Compound; Space group; Case; Theory; Result; experimental value
NiPd2Ga8 intermetallic; C2/m; -; r²SCAN; "EFG tensor eigenvalue V_zz for Ni 1.60 ×10²¹ V/m²; EFG asymmetry parameter η at the Ni site 0.82; Ni quadrupolar coupling constant C_Q (absolute value) 6.25 MHz; position of the highest-frequency peak in the nickel NQR spectrum 3.46 MHz; EFG tensor eigenvalue V_zz for Pd 1.68 ×10²¹ V/m²; EFG asymmetry parameter η at the Pd site 0.79"; -
Sr2La4P3O2; I4/mmm; -; r²SCAN+rVV10; "5d orbital population per La atom (occupied states) 1.9; La 5d-band center vs. E_F (occupied states) -2.98 eV; 4f orbital population per La atom (occupied states) 0.2; La 4f-band center vs. E_F (occupied states) -3.00 eV; 3p orbital population per P atom (occupied states) 4.2; P 3p-band center vs. E_F (occupied states) -2.68 eV"; -
sodium copper manganese sulfide (Na2Cu2MnS4); C2/m; -; r²SCAN; "⟨V_Bader⟩(Na) 9.4 Å3; ⟨V_Bader⟩(Cu) 12.0 Å3; ⟨V_Bader⟩(Mn) 10.6 Å3; ⟨V_Bader⟩(S) 26.8 Å3"; -
Fe2Ni7 intermetallic; P-31m; -; r²SCAN; "abs. cross section per particle volume (small sphere in water, 400–700 nm) 13 μm²/μm³; abs. cross section per particle volume (small sphere in water, 700–1350 nm) 3.8 μm²/μm³"; -
sodium aluminum vanadium chloride (NaAlVCl6); P-31c; -; r²SCAN+U; "shortest Al–Cl bond length 2.34 Å; shortest V–Cl bond length 2.49 Å; shortest Na–Cl bond length 2.82 Å"; -
TiCu2Si2; I4/mmm; -; r²SCAN; "d_NN(Si–Si) 2.23 Å; shortest Cu–Si bond length 2.33 Å; shortest Ti–Si bond length 2.78 Å"; -
MgPd12Bi3 intermetallic; P4/mmm; -; r²SCAN; average interband ε₂ between 800 and 2500 nm 46; -
LiWP2O7; P21; -; r²SCAN+U; calculated E_g 3.76 eV; -
C12H6Br2Cu2FeN8; C2/c; -; r²SCAN+rVV10; "mean Bader charge on copper atoms 0.69 e; mean Bader charge on iron atoms 1.42 e; mean Bader charge on carbon atoms 0.61 e; mean Bader charge on nitrogen atoms -1.35 e; mean Bader charge on hydrogen atoms 0.12 e; mean Bader charge on bromine atoms 0.02 e"; -
Sr2Ir2Al3 intermetallic; C2/m; -; r²SCAN; "elastic modulus c11 103 GPa; elastic modulus c12 41.3 GPa; elastic modulus c13 41.5 GPa; elastic modulus c22 142 GPa; elastic modulus c23 83.3 GPa; elastic modulus c33 151 GPa"; -
europium palladium fluoride (EuPdF6); R-3; -; r²SCAN shifted to the HSE06 gap; "calculated absorption edge offset above E_g 0.06 eV; direct absorption onset at α = 10 μm⁻¹ 2.34 eV; direct contribution to the absorption coefficient at 589 nm 0.00 per μm; maximum theoretical PV efficiency for a 0.5-micrometer-thick absorber (direct absorption only) 15.2 %"; -
strontium cobaltite; Pna21; -; r²SCAN+U; mass per unit volume 5.31 g/cm3; SrCoO3 (perovskite, Pm-3m): density 5.605 g/cm³ (from unit-cell volume)
bismuth aluminum chromium oxide (Bi4Al7CrO18); P2; -; r²SCAN+U; "N_V (300 K) 2.3e+20 cm^-3; energy separation to the next valence band of the same spin 0.00 eV; magnitude of the VBM offset between spin channels 0.78 eV"; -
calcium chromium oxide (Ca2CrO4); Pna21; -; r²SCAN+U; "c-axis electron effective mass 6.8 m_0; electron effective mass along [010] 23 m_0"; -
NaCuZrSeS2; Cmcm; -; r²SCAN; atomic volume 20.7 Å³/atom; -
CsK2Sr2Cl7; C2/m; -; r²SCAN+rVV10; formation energy from the elements -2.54 eV/atom; -
barium vanadium sulfide (BaV6S8); R-3; -; r²SCAN; maximum local spin magnetic moment μ_spin within a sphere 1.58 μB; -
titanium iron boride (Ti2Fe21B6); Fm-3m; -; r²SCAN; total magnetic moment per atom 1.66 μ_B/atom; -
TiMnIr6; P4/mmm; 193Ir Mössbauer spectrum; r²SCAN; site-averaged isomer shift δ_IS (rel. to Ir metal) 0.59 mm/s; -
ordered Cs0.5Na0.5SnBr3; R3; -; r²SCAN+rVV10; "ab-plane hole mass 0.37 m_0; hole effective mass along [001] 0.33 m_0"; -
La3PdGa3 intermetallic; C2/m; -; r²SCAN; "d_NN(Ga–Ga) 2.46 Å; shortest Pd–Ga bond length 2.62 Å; shortest La–Ga bond length 3.12 Å; shortest La–Pd bond length 3.17 Å"; -
GeSeBr2; Pnna; -; r²SCAN+rVV10; formation energy from the elements -0.52 eV/atom; -
LuNiZn4 intermetallic; P-6m2; -; r²SCAN; "abs. cross section per particle volume (small sphere in water, 400–700 nm) 19 μm²/μm³; abs. cross section per particle volume (small sphere in water, 700–1350 nm) 6.7 μm²/μm³"; -
manganese indium oxide (MnIn2O4); Fd-3m; -; HSE; calculated direct band gap 2.38 eV; -